Calculated properties

first transition state in the aqueous oxidation of the Si-Ge bond of SiH(GeH3)2-GeH3 (a cluster model of SiGe) by H2O2 with F⁻, 3 further explicit waters, etchant at 1 mol/L, its parts already together, multistep oxidation; at this point: Si-O forms and 2 H transfers by B3LYP-D4/C-PCM => Si-Ge distance (bond to the leaving group) 2.391 Å, magnitude of the imaginary frequency 208 cm-1, Si-O distance (forming bond) 2.291 Å, angle between the forming bond and the bond to the leaving group 81 degrees
first intermediate of Si-Ge bond rupture in SiH(GeH3)(OH)-GeH3 (cluster representation of SiGe) by OH⁻ and N(CH3)4⁺ in water, 3 further explicit waters, etchant at 1 mol/L, its parts already together, associative path; at this point: adduct by B3LYP-D4/C-PCM => Si-Ge distance (bond to the leaving group) 2.581 Å
first transition state in the aqueous cleavage of the Si-Ge bond of Si(OH)3-GeH3 (a cluster model of SiGe) by F⁻ with NH4⁺, 3 further explicit waters, etchant at 1 mol/L, its parts already together, associative path; at this point: Si-F forms by B3LYP-D4/C-PCM => Si-Ge distance (bond to the leaving group) 2.379 Å, magnitude of the imaginary frequency 122 cm-1, Si-F distance (forming bond) 2.214 Å, angle between the forming bond and the bond to the leaving group 80 degrees
the second intermediate in the aqueous cleavage of the Si-Ge bond of Si(GeH3)(SiH3)(OH)-GeH3 (a cluster model of SiGe) by OH⁻, 3 further explicit waters, etchant at 1 mol/L, associative path; at this point: with the bond broken and a new group on the center by B3LYP-D4/C-PCM => Si-Ge distance (bond to the leaving group) 4.118 Å
first transition state of Si-Ge bond breaking in the wet etching of SiGe by aqueous NH2O⁻ (cluster model Si(OH)3-GeH3), 3 further explicit waters, etchant at 1 mol/L, associative path; at this point: Si-O forms by B3LYP-D4/C-PCM => Si-Ge distance (bond to the leaving group) 2.385 Å, magnitude of the imaginary frequency 120 cm-1, Si-O distance (forming bond) 2.304 Å, angle between the forming bond and the bond to the leaving group 79 degrees